Computed values

compound  case  theory  remark  interaction energy ΔE_int at 0.45 Å [eV]  interaction energy ΔE_int at 0.5 Å [eV]  interaction energy ΔE_int at 0.6 Å [eV]  interaction energy ΔE_int at 0.7 Å [eV]
isolated system of one neutral magnesium atom and one neutral titanium atom  lowest electronic state found, relative to the separate atoms  scalar-relativistic r2SCAN  not checked against measurements  815.4  596.2  343.6  217.3